Simulation summary

HISS predicts that selenium at the oxygen position (Se<sub>O</sub>) in barium cuprate (space group P4/mmm, no. 123) (sublattice concentration 1/16) has an average DOS within approximately ±0.4 eV of the Fermi level of 0.163 states/eV per atom. PBEsol gives Au<sub>2</sub>SrP (space group I-4m2, no. 119) a cell volume per atom of 22.4 A^3/atom.